When Cu4ZnCoPb2Se8 in Amm2, #38 is calculated with optB88-vdW (remark: doubtful: it includes the strain energy of another functional's geometry), the formation energy from the elements is -0.26 eV atom⁻¹.

We ran r2SCAN on a neutral Co vacancy (next to 6 Co and 6 Pd) in Co2Pd in P-62m (36-atom cell) and found that its mean density of states in a window of roughly ±0.4 eV centred on EF is 0.833 states/eV per atom, its near-EF spin polarization is -67.91 %, its net spin magnetic moment per cell is 47.13 Bohr magnetons and its maximum local spin moment is 2.077 Bohr magnetons.

When Al5P2Sb3 in Imm2 is calculated with PBEsol, the lowest optical-branch frequency at the BZ center (negative for an imaginary mode) is 52.79 cm-1.

When a neutral silicon antisite on the palladium site in Ba2Pd6SiAs in R-3m, #166 (30-atom cell) is calculated with HSE06, the mean density of states in a window of roughly ±0.4 eV centred on EF is 0.286 states/eV per atom.